First-principles data

[DFT (r2SCAN)] anatase titanium dioxide, Sc_Ti, spin state with total moment 1 μB for defect charge 0 and 0 μB for defect charge -1 (remark: the same atoms are lower as another defect; from an extrapolated curve; such barriers missed their lab check, and real ones can be far lower): Marcus capture barrier (electron capture at charge 0) = 0.59 eV
[DD-r2SCAN] alpha-alumina [R-3c], La_Al, spin state with total moment 2 μB for defect charge +2 and 1 μB for defect charge +1 (remark: the carrier changes its orbital on the way; such barriers missed their lab check, and real ones can be far lower): Marcus capture barrier (hole capture at charge +1) = 0.01 eV